| crystal | symmetry | method | volume [A^3/atom] |
|---|---|---|---|
| CsRbPdC2 | Pmn21 | r2SCAN+rVV10 | 27.3 |